Computed values

a-In–Ga–Zn–O with cation ratio In:Ga:Zn = 2:3:1, Ga atom (bonded to 5 O; to 4 O without the defect; 3.69 Å from the defect) at an O vacancy with one H 2.9 Å away (charge -1; as H on metal; the missing O was bonded to 2 In and 2 Ga; the metals nearest to the vacant site are Zn at 0.9 Å, In at 2.2 Å, In at 2.4 Å, Ga at 2.6 Å and Zn at 3.4 Å) / DFT (r2SCAN) (remark: such values missed their lab check; a learned potential made the glass; metals trap two of the electrons, and in HSE06 such forms are almost never as stable as charge +1) / ⁷¹Ga C_Q: -25.1 MHz / asymmetry parameter of the nuclear quadrupole interaction: 0.89
a-In–Ga–Zn–O with cation ratio In:Ga:Zn = 4:1:1, Ga atom (bonded to 4 O; 3.94 Å from the defect) at an O vacancy (charge 0; the missing O was bonded to 4 In; nearest metals In at 1.6 Å, In at 1.9 Å, In at 2.0 Å, In at 2.7 Å and In at 3.6 Å) / LAK on r2SCAN geometries (remark: such values missed their lab check; a learned potential made the glass) / ⁷¹Ga C_Q: 20.6 MHz
a-In–Ga–Zn–O with cation ratio In:Ga:Zn = 10:1:1, Ga atom (bonded to 4 O at 1.81 to 1.87 Å), defect-free, quenched sample 5 / LAK on r2SCAN geometries (remark: such values missed their lab check; a learned potential made the glass) / ⁷¹Ga C_Q: -8.8 MHz
amorphous In-Ga-O with In:Ga = 1:2, Ga atom (bonded to 4 O; 3.68 Å from the defect) at an O vacancy holding one H (charge -1; as H on metal; the missing O was bonded to 2 In and 2 Ga; nearest metals In at 1.8 Å, Ga at 2.0 Å, In at 2.1 Å, Ga at 2.5 Å and Ga at 3.7 Å) / LAK on r2SCAN geometries (remark: such values missed their lab check; a learned potential made the glass; metals trap two of the electrons, and in HSE06 such forms are almost never as stable as charge +1) / ⁷¹Ga C_Q: 11.2 MHz